Calculated properties

| Formula | System | Theory | TS bond length of the reacting Mo–O pair [angstrom] | TS bond length of the reacting Mo–C pair [angstrom] |
|---|---|---|---|---|
| bare W(110) surface | reaction [C7H5O]* + Mo(CO)6 → [C7H5O]Mo(CO)5* + CO at a full inhibitor layer of benzaldehyde (bound by benzaldehyde → C7H5O* + ½ H2; 2.0 per nm²), surface cell area 1.48 nm² | r2SCAN+rVV10 | 2.94 | 3.15 |